Computed values

According to r²SCAN, rhodium diffusion by exchange with a vacancy in ZrN [Fm-3m] (substitutional on the Zr site, paired with V_Zr) has a net Bader charge of the Rh atom in the transition state of -0.15 e, a m_Rh at the TS of 0 μB, a saddle-point relaxation volume of 4.1 Å3, a shortest Rh-N interatomic distance at the saddle point of 2.07 Å and a shortest Rh-Zr interatomic distance at the saddle point of 2.60 Å. According to r²SCAN on r²SCAN+rVV10 geometries, a surface Rh atom (bonded to 9 Rh, and to Cl and Mo of the adsorbate; 0.2 Å above the adsorbate-free surface's top heavy atom; one of 2 alike) beside intact adsorbed MoCl5 on adsorbate-free Rh (111) facet (adsorbate coverage of 1.01 per nm²) (remark: includes a rearrangement of the slab) has a Rh Bader charge (ground state) of 0.03 e and a net Bader charge of the core-ionized rhodium atom, core-hole charge included of -0.08 e.